First-principles data

A (100) slab of orthorhombic palladium diselenide (Pbca, #61) (12.6 Å thick) was studied in GGA-PBEsol, where its electronic density of states near the Fermi level (within about 0.2 eV) equals 0.484 states/eV per atom.